Simulation summary

PBEsol gives Sr4Zn3HgO8 (R-3m) an E_form of -1.97 eV atom⁻¹.

WC gives MoP (P3m1) a density of states within about 0.4 eV of the Fermi energy of 0.423 states/eV per atom.

r2SCAN predicts that CaMgN12 (F222) has a Voigt–Reuss–Hill shear modulus of 16.34 GPa, an E_Hill of 44.88 GPa, a VRH Poisson's ratio of 0.373, a polycrystalline longitudinal elastic wave velocity vl of 5.945 km s⁻¹, a polycrystalline transverse sound velocity of 2.675 km s⁻¹ and a ΘD (elastic) of 391.5 K.

r2SCAN gives a neutral As-on-Sb antisite defect (As_Sb) (site 4 of 4) in GaAl5As2Sb4 (P3m1) (simulation box of 48 atoms) an average nearest-neighbor outward relaxation at the defect site of -0.132 Å and a displacement d_max of the most displaced host atom of 0.141 Å.

HSE06 predicts that YMo3WCu3O12 (R-3) (remark: doubtful) has a computed Eg of 0.81 eV.

PET-OMat-S (machine-learned potential) gives CoNi3Cu2 (P4mm) an E_form of 0.04 eV atom⁻¹.

r²SCAN+rVV10 predicts that a neutral Mn-on-Pd antisite defect (Mn_Pd) (site 5 of 5) in Mn3Pd12Sb (P4/mmm) (simulation box of 32 atoms) has a density of states within about 0.4 eV of the Fermi energy of 0.599 states/eV per atom, an electron spin polarization in an energy window around EF of -13.01 %, a total spin magnetic moment of the cell of 34.09 Bohr magnetons and a maximum local spin moment of 4.288 Bohr magnetons.

SevenNet-0 (machine-learned potential) predicts that the (10-10) facet of AgMnSe2 (P-3m1) (film 9.8 angstroms in thickness) has a surface formation energy of 0.25 J m-2.